Calculations on Cu2ZnSiSe4 (copper zinc silicon selenide) (Pc) with r²SCAN+rVV10 yield a density of 5.33 g/cm^3, a ΔE vs. competing phases of 0 meV atom⁻¹ and an atomisation energy per atom of 3.67 eV atom⁻¹. As measured, Cu2ZnSiSe4 (orthorhombic wurtz-stannite, Pmn21) has a density of 5.22 g/cm³ (observed).
With r2SCAN, we obtain for double perovskite Sm2NiMnO6 a ΔHf of -2.83 eV atom⁻¹.
Calculations on AgCuCdGeSe4 (I-4) with HSE06 yield a HSE06 bulk modulus of 55 GPa, a HSE06 shear modulus G of 20 GPa and an E (HSE06) of 54 GPa.
With r2SCAN, we obtain for the (100) facet of Hf4C2N (C2/m) a surface formation energy of 2.55 J m⁻².
Calculations on V on Al's site in Ga3AlN4 (Pm) with the study of a defect in HSE06 (with r²SCAN's lattice and size correction) yield a donor level below the CBM (HSE06) of 1.86 eV and a HSE06-calculated depth ΔE of the deepest defect level from the closer of Ec and Ev of 1.86 eV.
Calculations on TlHoTe2 (R-3m) with HSE06 (remark: 4f levels left out) yield a calculated band gap of 0.98 eV.
With HSE06, we obtain for ScInS3 (I41/amd) a calculated band gap of 2.44 eV.
With r²SCAN+rVV10, we obtain for the (010) facet of ZnBe2Se3 (Cc) a valence band maximum below the vacuum level of 6.08 eV.